First-principles data

Formula & Symmetry & Case & Functional & γ_surf [J m-2] \\
\hline
YAgSi(10-11) slab & P-62m, #189 & - & r2SCAN & 1.43 \\
CrB-type YSi & Cmcm & (010) surface & PBE & 1.02 \\
BeTiN2 & P-3m1 & (0001) surface & r²SCAN+rVV10 & 0.56 \\
SnNbS₂(0001) slab & P3m1, #156 & - & r2SCAN & 0.07 \\